Computed values

a-SiO₂ (1 OH per 6 Si, Si₃₆O₇₅H₆ supercell), reaction Si-OH + HF → Si-F + H2O of one molecule with one Si-OH bond, attack at Si with 4 O nearest neighbors, breaking a typical 1.61 Å bond to O, which has 1 H and 1 Si as neighbors and a bond angle of 119° | rev-vdW-DF2 on r²SCAN+rVV10 geometries (remark: barely checked against measurements; the glass is a bond-switching model; probably about 0.2 eV too low, to judge by coupled cluster on molecules; a higher saddle may lie on the way) | E(TS) − E(free molecule) − E(empty glass) 0.65 eV | energy barrier relative to the most stable pre-reaction complex at the bond 0.99 eV